Simulation summary

According to ωB97M-V with measured sublimation enthalpies, the reaction Ru(dmbd)(CO)3(g) + 15 O3(g) → Ru(s) + 9 CO2(g) + 5 H2(g) + 15 O2(g) (dmbd: 2,3-dimethylbutadiene) (remark: this method missed its lab check) has a ΔH_rxn(298 K) of -59.94 eV.